crystal & space group & case & method & result \\
\hline
Ag2FeAlO4 & P-3m1, trigonal & - & r2SCAN+U shifted to the HSE06 gap & refractive index extrapolated to infinite wavelength 2.35; electronic contribution to the dielectric constant 5.54; 589 nm refractive index 2.51; Δn(λ → ∞) 0.086; birefringence Δn at 589 nm 0.128; E_onset (direct absorption, α = 1/μm) 2.82 eV \\
YPd3AuB & P6/mmm, hexagonal & - & DFT-r2SCAN & Y 4d PDOS at EF (states/eV/Y atom) 0.62; Pd 4d PDOS at EF (states/eV/Pd atom) 0.18; Au 5d PDOS at EF (states/eV/Au atom) 0.073; B 2p PDOS at EF (states/eV/B atom) 0.37 \\
CaIn2Te4 & I4/m & - & r2SCAN+rVV10 & average electron effective mass 0.31 m₀ \\
Zr3Ru2Ir & P4/mmm, tetragonal & 99Ru Mössbauer effect & DFT-r2SCAN & Ru Mössbauer isomer shift with respect to ruthenium metal -0.08 mm/s; eQV_zz(Ru) 0.00 mm/s; Vzz(Ru) 0.025 ×10²¹ V/m²; ηQ(Ru) 0.00 \\